Simulation summary

Y2Pd5Si2 in P4/mmm
functional: N12
electronic DOS in a window of about ±0.4 eV centered on the Fermi energy: 0.336 states/eV per atom

Hf2ZrNbS8 in P-3m1
functional: rVV10
electronic DOS in a window of about ±0.4 eV centered on the Fermi energy: 0.250 states/eV per atom

Ti3Hf2C2N3 in R-3m, neutral carbon vacancy, 40-atom supercell
functional: PBEsol
electronic DOS in a window of about ±0.4 eV centered on the Fermi energy: 0.331 states/eV per atom

Mn4AlGe in Pmc2_1
functional: r²SCAN
electronic DOS in a window of about ±0.4 eV centered on the Fermi energy: 0.626 states/eV per atom
spin polarization near EF: -36.44 %
maximum atom-resolved spin moment: 3.473 Bohr magnetons

Mg5Zn2In in Fmmm
functional: HSE06
electronic DOS in a window of about ±0.4 eV centered on the Fermi energy: 0.342 states/eV per atom

Ba2Au5As3 in P-4m2, neutral interstitial krypton atom, 30-atom supercell
functional: PBEsol
remark: doubtful: it relaxed to a cell whose proportions differ from the given one's by over 8%
electronic DOS in a window of about ±0.4 eV centered on the Fermi energy: 0.325 states/eV per atom

NbMoPt2Al4 in Pmm2
functional: TASK
electronic DOS in a window of about ±0.4 eV centered on the Fermi energy: 0.556 states/eV per atom

Y4Ru3Rh in P4/mmm, neutral rhodium-on-ruthenium antisite (site 1 of 3), 32-atom supercell
functional: HSEsol
electronic DOS in a window of about ±0.4 eV centered on the Fermi energy: 0.455 states/eV per atom

CaNi4O8 in R-3m, gold replacing nickel (site 1 of 2), sublattice concentration 1/8
functional: LDA
electronic DOS in a window of about ±0.4 eV centered on the Fermi energy: 0.504 states/eV per atom
spin polarization near EF: 31.55 %
cell spin magnetic moment: 4.448 Bohr magnetons
maximum atom-resolved spin moment: 1.189 Bohr magnetons

BaPtZnIn in R3m, aluminum replacing platinum, sublattice concentration 1/8
functional: PBEsol
electronic DOS in a window of about ±0.4 eV centered on the Fermi energy: 0.564 states/eV per atom

SrNi2Ge in P6_3/mmc, silver replacing nickel, sublattice concentration 1/16
functional: HSE12s
electronic DOS in a window of about ±0.4 eV centered on the Fermi energy: 0.423 states/eV per atom

Ti6Co2NiPd3 in Cmmm
functional: PBEsol
electronic DOS in a window of about ±0.4 eV centered on the Fermi energy: 1.186 states/eV per atom
Hill-averaged shear modulus GH: 48.91 GPa
E_Hill: 134.5 GPa
Poisson's ratio (Voigt–Reuss–Hill average): 0.375
vL (polycrystal): 5.585 km/s
transverse sound velocity vt of the polycrystalline aggregate: 2.500 km/s

CaLaPdCu in F-43m, neutral copper-on-palladium antisite, 32-atom supercell
functional: HSE06
electronic DOS in a window of about ±0.4 eV centered on the Fermi energy: 0.532 states/eV per atom

L12 TiPd3, sodium replacing titanium, sublattice concentration 1/8
functional: HSE12s
remark: doubtful
electronic DOS in a window of about ±0.4 eV centered on the Fermi energy: 0.164 states/eV per atom

Sc4Cu3AuGa4 in Pm
functional: LDA
electronic DOS in a window of about ±0.4 eV centered on the Fermi energy: 0.597 states/eV per atom

HfMoSn2Se8 in C2/m
functional: r²SCAN
remark: not the ground state
electronic DOS in a window of about ±0.4 eV centered on the Fermi energy: 0.372 states/eV per atom
spin polarization near EF: 41.42 %
maximum atom-resolved spin moment: 1.620 Bohr magnetons